We ran DD-PBE0 on HSE06 geometries on Cr on Zn's site in wurtzite ZnO (P63mc) (charge +2, spin 1, about C3v symmetry, nucleus: Zn with 4 O at 1.93 to 2.13 Å, 3.27 Å from the atom with the most spin, mean of 3 alike) (remark: the isotropic part lacks core polarization) and found that its isotropic ⁶⁷Zn hyperfine coupling a is 1.96 MHz and its axial ⁶⁷Zn hyperfine coupling b (A∥ = a + 2b) is 0.26 MHz.